{"compound": "Np₂CdRb₂Se₆", "space_group": "#12", "method": "r2SCAN+rVV10", "nearest-neighbour bond length d(Np–Se) [Å]": 2.83, "nearest-neighbour bond length d(Cd–Se) [Å]": 2.84, "nearest-neighbour bond length d(Rb–Se) [Å]": 3.41}
{"compound": "Sc5MgRu4", "space_group": "P4/mmm", "method": "r2SCAN", "nearest-neighbour bond length d(Sc–Ru) [Å]": 2.68, "dNN(Mg–Mg) [Å]": 3.22}
{"compound": "SnRh₄Ca₂Sb₃", "space_group": "#115", "method": "r2SCAN", "nearest-neighbour bond length d(Rh–Sb) [Å]": 2.56, "nearest-neighbour bond length d(Rh–Sn) [Å]": 2.63, "nearest-neighbour bond length d(Ca–Sb) [Å]": 3.35}
{"compound": "Ag4Au4Sn", "space_group": "I4/mmm", "method": "r2SCAN", "nearest-neighbour bond length d(Ag–Au) [Å]": 2.88, "nearest-neighbour bond length d(Au–Sn) [Å]": 2.90}
{"compound": "AlCu₂LaSi", "space_group": "#129", "method": "r2SCAN", "nearest-neighbour bond length d(Cu–Si) [Å]": 2.41, "nearest-neighbour bond length d(Cu–Al) [Å]": 2.53, "nearest-neighbour bond length d(La–Si) [Å]": 3.16}
{"compound": "GaCo₅La₁₂", "space_group": "#12", "method": "r2SCAN", "nearest-neighbour bond length d(La–Co) [Å]": 2.44, "nearest-neighbour bond length d(La–Ga) [Å]": 3.48}
{"compound": "WCoSrBaO₆", "space_group": "#160", "method": "r2SCAN+U", "nearest-neighbour bond length d(W–O) [Å]": 1.92, "nearest-neighbour bond length d(Co–O) [Å]": 2.10, "nearest-neighbour bond length d(Sr–O) [Å]": 2.83, "nearest-neighbour bond length d(Ba–O) [Å]": 2.84}
{"compound": "CrHfSi", "space_group": "#62", "method": "r2SCAN", "nearest-neighbour bond length d(Cr–Si) [Å]": 2.48, "nearest-neighbour bond length d(Hf–Si) [Å]": 2.69}
{"compound": "BiRaBS₄", "space_group": "#12", "method": "r2SCAN+rVV10", "nearest-neighbour bond length d(B–S) [Å]": 1.79, "nearest-neighbour bond length d(Bi–S) [Å]": 2.51, "nearest-neighbour bond length d(Ra–S) [Å]": 3.27}
{"compound": "K2PdVS4", "space_group": "Fddd", "method": "r2SCAN+rVV10", "nearest-neighbour bond length d(V–S) [Å]": 2.18, "nearest-neighbour bond length d(Pd–S) [Å]": 2.36, "nearest-neighbour bond length d(K–S) [Å]": 3.26}
{"compound": "Ta₁₀FeBa₄O₃₀", "space_group": "#44", "method": "r2SCAN+U", "nearest-neighbour bond length d(Ta–O) [Å]": 1.91, "nearest-neighbour bond length d(Fe–O) [Å]": 2.20, "nearest-neighbour bond length d(Ba–O) [Å]": 2.68}
{"compound": "La4IrAu2", "space_group": "C2/m", "method": "r2SCAN", "nearest-neighbour bond length d(La–Ir) [Å]": 2.80, "dNN(Au–Au) [Å]": 3.05}
{"compound": "SnIn₂As₃", "space_group": "#44", "method": "r2SCAN+rVV10", "nearest-neighbour bond length d(Sn–As) [Å]": 2.64, "nearest-neighbour bond length d(In–As) [Å]": 2.65}
{"compound": "half-Heusler BiPtLa", "method": "r2SCAN+rVV10", "nearest-neighbour bond length d(La–Pt) [Å]": 2.99, "nearest-neighbour bond length d(Pt–Bi) [Å]": 2.99}
{"compound": "Bi₄Sn₄Ba₃", "space_group": "#71", "method": "r2SCAN+rVV10", "nearest-neighbour bond length d(Sn–Bi) [Å]": 2.98, "nearest-neighbour bond length d(Ba–Bi) [Å]": 3.68}
{"compound": "SnMn₃Rb₄Cl₁₂", "space_group": "#229", "method": "r2SCAN+U+rVV10", "nearest-neighbour bond length d(Mn–Cl) [Å]": 2.44, "nearest-neighbour bond length d(Sn–Cl) [Å]": 2.72, "nearest-neighbour bond length d(Rb–Cl) [Å]": 3.64}
{"compound": "MnSrAsO₆", "space_group": "#149", "method": "r2SCAN+U", "nearest-neighbour bond length d(As–O) [Å]": 1.83, "nearest-neighbour bond length d(Mn–O) [Å]": 1.87, "nearest-neighbour bond length d(Sr–O) [Å]": 2.52}
{"compound": "Rb3Tl3CdF8", "space_group": "R-3m", "method": "r2SCAN", "nearest-neighbour bond length d(Cd–F) [Å]": 2.26, "nearest-neighbour bond length d(Rb–F) [Å]": 2.76, "nearest-neighbour bond length d(Tl–F) [Å]": 2.76}
{"compound": "SrCaPd2", "space_group": "Amm2", "method": "r2SCAN", "dNN(Pd–Pd) [Å]": 2.75, "nearest-neighbour bond length d(Ca–Pd) [Å]": 3.06, "nearest-neighbour bond length d(Sr–Pd) [Å]": 3.11}
{"compound": "Ir₂EuB₂", "space_group": "#70", "method": "r2SCAN", "nearest-neighbour bond length d(Ir–B) [Å]": 2.09, "nearest-neighbour bond length d(Eu–B) [Å]": 3.02}
{"compound": "CsNaThF6", "space_group": "P-3", "method": "r2SCAN", "nearest-neighbour bond length d(Na–F) [Å]": 2.27, "nearest-neighbour bond length d(Th–F) [Å]": 2.29, "nearest-neighbour bond length d(Cs–F) [Å]": 2.92}
{"compound": "ZnScY₂", "space_group": "#99", "method": "r2SCAN", "nearest-neighbour bond length d(Sc–Zn) [Å]": 2.88, "nearest-neighbour bond length d(Y–Zn) [Å]": 3.12, "nearest-neighbour bond length d(Y–Sc) [Å]": 3.39}
{"compound": "Fe2Zn", "space_group": "P-3m1", "method": "r2SCAN", "dNN(Fe–Fe) [Å]": 2.46, "dNN(Zn–Zn) [Å]": 2.49}
{"compound": "KCaRhH6", "space_group": "F-43m", "method": "r2SCAN", "nearest-neighbour bond length d(Rh–H) [Å]": 1.66, "nearest-neighbour bond length d(Ca–H) [Å]": 2.66, "nearest-neighbour bond length d(K–H) [Å]": 2.66}